DFT results

We ran r2SCAN+rVV10 on the reaction N-H* + Sn(NMe2)4 → N-Sn(NMe2)3* + HNMe2 (first ligand exchange) on AlN(10$\bar{1}$0) with NH$_2$ on every surface Al and H on every surface N, one per atom (surface cell area 0.93 nm²) and found that its Sn-N internuclear distance across the new bond in the optimized product structure is 2.16 Å.